{"compound": "monoclinic AlBiO3", "space_group": "C2/m", "system": "using the ScBiO3 cell parameters", "method": "DFT (r2SCAN)", "hole eff. mass (directional harmonic avg.) [m₀]": 1.989}
{"compound": "K2NiF4-type calcium orthogermanate", "space_group": "I4/mmm", "system": "ε_biax = +1.5% in the (001) plane, all other strains zero", "method": "revTPSS", "hole eff. mass (directional harmonic avg.) [m₀]": 1.265, "E_strain [meV per atom]": 3.265, "average of the two in-plane principal stresses (tension taken as positive) [GPa]": 4.354}
{"compound": "rhombohedral TiPt2S6", "space_group": "R-3", "system": "P = 1.5 GPa", "method": "r²SCAN+D3(BJ)", "hole eff. mass (directional harmonic avg.) [m₀]": 0.856}
{"compound": "C6H16B2Cl4N2", "space_group": "P-1", "system": "+1.5% biaxial strain in the (001) plane", "method": "r²SCAN+D3(BJ)", "remark": "doubtful", "hole eff. mass (directional harmonic avg.) [m₀]": 3.630}
{"compound": "monoclinic In3AlP3As", "space_group": "Cm", "system": "(010)-plane biaxial strain: -1.2%", "method": "DFT-PBEsol", "hole eff. mass (directional harmonic avg.) [m₀]": 0.172, "E_strain [meV per atom]": 2.965, "average of the two in-plane principal stresses (tension taken as positive) [GPa]": -1.616}
{"compound": "trigonal Hf3Zr2SSe9", "space_group": "P3m1", "method": "r²SCAN+D3(BJ)", "hole eff. mass (directional harmonic avg.) [m₀]": 0.293}
{"compound": "monoclinic C6Br3F3", "space_group": "C2/c", "method": "rev-vdW-DF2", "remark": "doubtful", "hole eff. mass (directional harmonic avg.) [m₀]": 3.163}
{"compound": "trigonal CaSbAsO6", "space_group": "P-31m", "system": "using the SrSbAsO6 cell parameters", "method": "OFR2", "remark": "doubtful", "hole eff. mass (directional harmonic avg.) [m₀]": 5.198}
{"compound": "hexagonal CuCN (copper(I) cyanide)", "space_group": "P6mm", "system": "using the AuCN cell parameters", "method": "DFT (LDA)", "hole eff. mass (directional harmonic avg.) [m₀]": 2.936}
{"compound": "rhombohedral TlIn4I5", "space_group": "R-3m", "method": "vdW-DF3-opt2", "remark": "doubtful", "hole eff. mass (directional harmonic avg.) [m₀]": 0.320}
{"compound": "tetragonal LaLuAl2O6", "space_group": "P4/mmm", "method": "DFT (r2SCAN)", "remark": "doubtful", "hole eff. mass (directional harmonic avg.) [m₀]": 0.871}
{"compound": "tetragonal Cd2GeSiN4", "space_group": "I-42m", "system": "(001)-plane biaxial strain: +1.5%", "method": "DFT (r2SCAN)", "hole eff. mass (directional harmonic avg.) [m₀]": 1.542, "E_strain [meV per atom]": 4.435, "average of the two in-plane principal stresses (tension taken as positive) [GPa]": 3.911}
{"compound": "Co2BiAsS2", "space_group": "P21", "system": "on the lattice of Ir2BiAsS2", "method": "TASK", "hole eff. mass (directional harmonic avg.) [m₀]": 0.584}
{"compound": "rhombohedral C6H18Cr2N12", "space_group": "R-3", "method": "TASK", "remark": "doubtful", "hole eff. mass (directional harmonic avg.) [m₀]": 7.275}
{"compound": "CaFeOTe", "space_group": "Cmcm", "method": "DFT (r2SCAN)", "hole eff. mass (directional harmonic avg.) [m₀]": 2.009, "largest local spin magnetic moment μ_spin [μB]": 3.412}
{"compound": "monoclinic InAl3STe5", "space_group": "Cm", "method": "r²SCAN+rVV10", "hole eff. mass (directional harmonic avg.) [m₀]": 0.495}